Calculated properties

According to SCAN, Sn<sub>3</sub>Ge<sub>2</sub>Si<sub>4</sub>C<sub>3</sub> in Cm, No. 8 (remark: doubtful: it includes the strain energy of another functional's geometry) has an alloy formation enthalpy from the Cm parent compounds Ge<sub>5</sub>Si<sub>4</sub>C<sub>3</sub> and Sn<sub>5</sub>Si<sub>4</sub>C<sub>3</sub> of 22.02 meV atom⁻¹.